Formula; Space group; Method; Remark; Result; lab value
B3 aluminium arsenide; -; PBEsol; -; "Hill-averaged shear modulus GH 39.37 GPa; Young's modulus (Voigt–Reuss–Hill average) 99.97 GPa; stiffness matrix element C11 107.7 GPa; stiffness matrix element C12 54.55 GPa; stiffness matrix element C44 51.25 GPa; highest phonon frequency at q = 0 for the cell used in the calculation 382.4 1/cm"; shear modulus 42.4 GPa, Young's modulus 116 GPa, C11 120.2 GPa, C12 57.2 GPa (zinc blende, 300 K), C44 59.4 GPa (cubic, 298 K)
rock-salt SrTe; Fm-3m; PBEsol; -; "Hill-averaged shear modulus GH 21.76 GPa; Young's modulus (Voigt–Reuss–Hill average) 54.25 GPa; stiffness matrix element C11 86.22 GPa; stiffness matrix element C12 10.36 GPa; stiffness matrix element C44 14.74 GPa; highest phonon frequency at q = 0 for the cell used in the calculation 128.0 1/cm"; -
Ag3Pt; Pm-3m; PBEsol; doubtful; "Hill-averaged shear modulus GH 43.35 GPa; Hill-averaged Poisson ratio 0.370; polycrystalline longitudinal sound velocity 3.970 km/s; isotropic aggregate VS 1.801 km/s; ΘD (elastic) 239.3 K"; -
trigonal ordered PbS0.5Se0.5; P3m1; PBEsol; -; "Hill-averaged shear modulus GH 22.97 GPa; Young's modulus (Voigt–Reuss–Hill average) 57.54 GPa; stiffness matrix element C11 64.38 GPa; stiffness matrix element C12 31.06 GPa; stiffness matrix element C13 25.72 GPa; stiffness matrix element C33 56.72 GPa"; -